Simulation summary

amorphous In-Ga oxide (In:Ga = 1:2), 14 O atoms (those within 4 Å of the defect) at an O vacancy (charge +2; the missing O was bonded to 2 In and 1 Ga; nearest metals Ga at 2.1 Å, In at 2.4 Å, In at 2.7 Å, Ga at 3.0 Å and Ga at 3.4 Å) / DFT (r2SCAN) (remark: not checked against measurements; a learned potential made the glass; without the cell's charged background, about 0.2 eV higher per unit of positive charge) / mean initial-state O 1s binding-energy shift (relative to the same atoms without the defect): 0.33 eV
the reaction RhCp(CO)2* → RhCp(CO)* + CO* on Si-terminated MnP-type RhSi(011) (axes b < a < c) / rev-vdW-DF2 (remark: this method missed its lab check; the barrier may be too low, as DFT didn't follow the whole path) / activation barrier from the adsorbed reactant: 0.45 eV / energy of the transition state relative to the gas-phase reactant: -1.52 eV